Calculated properties

Compound & Functional & Remark & Result \\
\hline
a single Rh adatom at an A step (with a square microfacet), with Bi in every second site of its edge, of Rh(111) & transition-state theory on r2SCAN+rVV10 with PBEsol's prefactor & this method missed its lab check on barriers; the adatom is metastable, as it's lower once it enters or rearranges the surface; the slab's magnetism may be an artefact; the added element's arrangement is assumed; only a scale, as the barrier is under 3 kT & terrace hopping rate per path at 250 °C 1.3e+11 s⁻¹; terrace hopping rate per path at 400 °C 2.3e+11 s⁻¹ \\
lone copper adatom at a close-packed step on Cu(100) whose edge has manganese in every second site & transition-state theory on r2SCAN+rVV10 with PBEsol's prefactor & this method missed its lab check on barriers; the added element's arrangement is assumed & terrace hopping rate per path at 25 °C 62 s⁻¹; terrace hopping rate per path at 100 °C 9100 s⁻¹; terrace hopping rate per path at 250 °C 2.7e+06 s⁻¹; terrace hopping rate per path at 400 °C 6.3e+07 s⁻¹ \\